Calculated properties

Crystal, Space group, Functional, Remark, Result
Zn2Ni3As, R-3m, MACE-MPA-0 (machine-learned potential), without LO-TO splitting, top optical phonon 366 cm-1
YAgAl, "P-6m2, hexagonal", PBEsol, -, energy of formation -0.5 eV/atom